Calculated properties

Ca6N2Te3 (R-3c) was studied in HSE, where its calculated band gap equals 2.85 eV.
KBa3Cu8S8 (Pm) was studied in r²SCAN, where its formation energy equals -1.02 eV/atom.
Within r²SCAN, ZrPdSb (Pnma) (elements: metals) is found to have an energy of the cheapest swap of two unlike atoms of 2.01 eV.
the LaZn2AlSi (1 1 0) surface (#44) was studied in r2SCAN+rVV10, where its surface energy equals 1.31 J/m2.
Within r2SCANh, Ag15Pd2Ir15S32 (P2) is found to have a net magnetic moment of 0.00 μB/atom.
the Ra2CdO3 (0 0 1) surface (#62) was studied in r2SCAN+rVV10 (remark: from the mean of two faces 1.0 eV apart), where its semilocal electron affinity equals 1.90 eV and its semilocal ionisation energy equals 3.79 eV.
the K2VSbSe2S3 (0 1 1) surface (#62) (slab: large) was studied in the study of adsorption in HSE06+D4 (starting from r2SCAN+rVV10's structures), where its adsorption energy of H by HSE06+D4 equals -0.29 eV.
Within r²SCAN, LaSc2TlN (#123) is found to have a formation energy of -0.97 eV/atom.
Within r2SCAN, against HSE06's band edges, H at an interstitial site in CuZn2GaTe4 (#121) is found to have a defect's donor level, below the conduction-band bottom of 0.89 eV, a defect's acceptor level, above the valence-band top of 0.80 eV, a defect's deepest level, from the nearer band edge of 0.80 eV and a formation energy of interstitial H⁺ at the valence-band top of 1.24 eV.
Fe5CoGa2 (#123) was studied in r²SCAN, where its net magnetic moment equals 1.79 μB/atom.
Within r²SCAN, TiW2O6 (#14) is found to have a bulk modulus of 270 GPa.
Si replacing As in MgAlAsTe (#29) was studied in r2SCAN+rVV10, against HSE06's band edges, where its defect's donor level, below the conduction-band bottom equals 2.41 eV, its Si's acceptor level above the valence-band top equals 0.96 eV and its defect's deepest level, from the nearer band edge equals 0.96 eV.
Within r²SCAN, UCr4C4 (#87) is found to have a density of 8.39 g/cm³, an energy above competing phases of -40 meV/atom, a cohesive energy of 5.68 eV/atom and a states at Fermi level of 0.37 per eV per atom.
Mg11Cd6InSe6S12 (#1) was studied in r²SCAN, where its bulk modulus equals 52 GPa.
Within r²SCAN, Ir2Ga2Ge (Pbcn) is found to have a density of 12.79 g/cm³, a cohesive energy of 5.17 eV/atom and a states at Fermi level of 0.07 per eV per atom.
LiZn2InS4 (#82) was studied in r2SCAN+rVV10, where its density equals 3.82 g/cm³, its energy above competing phases equals 7 meV/atom and its cohesive energy equals 3.53 eV/atom.